Compound, System, Theory, Remark, Transition level above valence band of GaN (+2/0) [eV]
V_N–F pair near the SiO2/GaN(1-100) heterointerface, 0.5 Å into the GaN from interface 1, TASK, one site in one model; the same calculation in HSE06 missed its lab check, 1.37